First-principles data

* Sr3InO (Pm-3m), +1% biaxial strain parallel to (001): HSE03 softest optical mode frequency at q = 0 (negative if unstable) 79.21 cm^-1
* ScHfSbO6 (P312): PBEsol ε(0) 21.0
* CsSc2F7 (Cmmm): SevenNet-0 (machine-learned potential) bulk elastic modulus 73 GPa
* FeNi3S4 (P-43m): r²SCAN (remark: doubtful) net magnetization 0.02 μB per atom
* In3Al2P3As2 (R3m), P = 3 GPa: PBE0 mean atomic volume 23.6 Å^3/atom
* ordered Cs0.25Rb0.75Cl2 (Cm): PBEsol computed smallest direct gap 2.446 eV
* Mg6Ag2Pd (P-3m1): PBEsol mean atomic volume 18.4 Å^3/atom
* Ag2CaO4 (I41/a): HSE06 computed smallest direct gap 2.606 eV
* Cu4SiGeS6 (Cm): r²SCAN (remark: without LO-TO splitting) highest-frequency Γ mode without LO–TO splitting 537 cm^-1
* Cu3AsTe2Se2 (C2), under uniaxial strain of +1% in the [001] direction: r²SCAN longest As–neighbour distance in the first coordination sphere 2.670 Å, average strain perpendicular to the loading direction -0.383 %
* SnGe3SeTe3 (Pm), -1% biaxial strain parallel to (001): rVV10 (remark: without LO-TO splitting) highest-frequency Γ mode without LO–TO splitting 192 cm^-1
* BaRh2Cd (R-3m): PBEsol mean atomic volume 24.8 Å^3/atom
* LaCuSnS3 (P21/m): r²SCAN (remark: doubtful: it relaxed to a cell whose proportions differ from the given one's by over 8%) bulk elastic modulus 36 GPa
* Sr2IrH5 (I4mm): PBEsol+D3(BJ) θ_D^el 323.3 K
* K2NiF4-type Sr2MnO4, +2.4% biaxial strain parallel to (100): PBEsol (remark: not the ground state) softest optical mode frequency at q = 0 (negative if unstable) -128.2 cm^-1
* Sn4TiS4Se6 (P3m1), P = 4 GPa: r²SCAN+D3(BJ) softest optical mode frequency at q = 0 (negative if unstable) 20.16 cm^-1